compound	symmetry	functional	surface formation energy [J m-2]
Hf2Sc2Si3Zr(110) slab	Cmcm, orthorhombic	DFT-r2SCAN	1.85
NbPd3(010) slab	Pmmn, orthorhombic	DFT-r2SCAN	1.86
AlRe5V3W(114) slab	I4/mmm, tetragonal	DFT (LDA)	3.79
AlHfRe3Sc(0001) slab	P63mc, hexagonal	DFT-PBEsol	2.41